DFT results

We ran r2SCAN+SOC on the (001) monoclinic Ag2Cu3Al surface (space group P2/m, monoclinic) (13.1 Å slab) and found that its electronic density of states near the Fermi level (within about 0.2 eV) is 0.276 states/eV per atom. We ran mTASK on tetragonal RuRh2Pd (space group P4/mmm, tetragonal) and found that its electronic density of states near the Fermi level (within about 0.2 eV) is 1.034 states/eV per atom and its Fermi velocity averaged over the Fermi surface is 4.911 10⁵ m/s. We ran DFT (PBEsol) on the (010) monoclinic Mg2Pd3Zn4 surface (space group C2/m, monoclinic) (3.9 Å slab) and found that its electronic density of states near the Fermi level (within about 0.2 eV) is 0.392 states/eV per atom. We ran WC on monoclinic SrLaO4 (space group Cm, monoclinic) and found that its electronic density of states near the Fermi level (within about 0.2 eV) is 1.136 states/eV per atom. When the (11-20) hexagonal MoNiCu surface (space group P-6m2, hexagonal) (4.1 Å slab) is calculated with DFT (r2SCAN), the electronic density of states near the Fermi level (within about 0.2 eV) is 1.250 states/eV per atom. When the (010) orthorhombic ScTeSe surface (space group Cmcm, orthorhombic) (14.5 Å slab) is calculated with SOGGA, the electronic density of states near the Fermi level (within about 0.2 eV) is 0.789 states/eV per atom. When the (010) orthorhombic NbFeGe surface (space group Pnma, orthorhombic) (7.6 Å slab) is calculated with DFT (r2SCAN), the electronic density of states near the Fermi level (within about 0.2 eV) is 0.578 states/eV per atom, the spin polarization P close to the Fermi level is -2.83 % and the max. atomic spin moment ms is 2.988 μ_B. When triclinic InGa3PSb3 (space group P1, triclinic) is calculated with SCAN+rVV10, the electronic density of states near the Fermi level (within about 0.2 eV) is 0.034 states/eV per atom. When the (100) surface of LaAu6 (space group C2/c) (7.7 Å film) is calculated with OFR2 (remark: doubtful), the electronic density of states near the Fermi level (within about 0.2 eV) is 0.282 states/eV per atom. We ran hybrid DFT (HSE06) on the (100) tetragonal EuNiGe3 surface (space group I4mm, tetragonal) (6.4 Å slab) and found that its electronic density of states near the Fermi level (within about 0.2 eV) is 0.341 states/eV per atom, its spin polarization P close to the Fermi level is 3.60 % and its max. atomic spin moment ms is 6.934 μ_B. When CrMn2Si (space group Fm-3m) is calculated with PBEsol+SOC, the electronic density of states near the Fermi level (within about 0.2 eV) is 0.866 states/eV per atom. We ran DFT (PBEsol) on the (101) surface of VWSn (space group I4/mmm) (6.2 Å film) and found that its electronic density of states near the Fermi level (within about 0.2 eV) is 0.969 states/eV per atom. We ran DFT (r2SCAN) on the (100) surface of MoRh2Cu (space group I4/mmm) (3.8 Å film) and found that its electronic density of states near the Fermi level (within about 0.2 eV) is 1.366 states/eV per atom. We ran DFT (PBEsol) on karelianite (vanadium(III) oxide) and found that its electronic density of states near the Fermi level (within about 0.2 eV) is 0.305 states/eV per atom, its spin polarization P close to the Fermi level is 22.89 % and its max. atomic spin moment ms is 0.863 μ_B. In experiments on V2O3 (R-3c), the ordered moment is 1.2 μB (for V). When the (110) monoclinic In3Se2S2 surface (space group C2/m, monoclinic) (11.1 Å slab) is calculated with r2SCAN+rVV10, the electronic density of states near the Fermi level (within about 0.2 eV) is 0.242 states/eV per atom. When the (11-20) trigonal PdAu3In3Sn3 surface (space group P3m1, trigonal) (4.4 Å slab) is calculated with HISS, the electronic density of states near the Fermi level (within about 0.2 eV) is 0.399 states/eV per atom. When the (10-10) hexagonal Sc3Ir2In3 surface (space group P-62m, hexagonal) (6.4 Å slab) is calculated with DFT (r2SCAN), the electronic density of states near the Fermi level (within about 0.2 eV) is 0.748 states/eV per atom. When the (101) tetragonal Sc5Cu4Al surface (space group P4/mmm, tetragonal) (12.6 Å slab) is calculated with r2SCAN+D3(BJ)-ATM (remark: doubtful), the electronic density of states near the Fermi level (within about 0.2 eV) is 0.720 states/eV per atom. When trigonal YInSn (space group P3m1, trigonal) is calculated with DFT (r2SCAN), the electronic density of states near the Fermi level (within about 0.2 eV) is 0.150 states/eV per atom. We ran DFT (PBEsol) on tetragonal Sc5CoAg4 (space group P4/mmm, tetragonal) and found that its electronic density of states near the Fermi level (within about 0.2 eV) is 0.861 states/eV per atom, its spin polarization P close to the Fermi level is -1.96 %, its shear modulus (VRH average) is 34.03 GPa, its VRH Young's modulus is 91.35 GPa, its elastic stiffness constant C11 is 133.8 GPa and its elastic stiffness constant C12 is 67.15 GPa. When the (0001) surface of Sc3S2 (space group R-3c) (5.8 Å film) is calculated with DFT (LDA), the electronic density of states near the Fermi level (within about 0.2 eV) is 1.333 states/eV per atom. When a sheet of ScHf3Te8 (space group C2/m) (2 layers) is calculated with rVV10, the electronic density of states near the Fermi level (within about 0.2 eV) is 0.268 states/eV per atom. We ran OFR2 on a slab cut parallel to the (10-10) plane of Cu7Zn2 (t ≈ 12 Å, outermost Cu atoms replaced with Au) and found that its electronic density of states near the Fermi level (within about 0.2 eV) is 0.355 states/eV per atom. We ran hybrid DFT (HSE06) on rhombohedral La2Sc3 (space group R-3m, rhombohedral) and found that its electronic density of states near the Fermi level (within about 0.2 eV) is 0.882 states/eV per atom.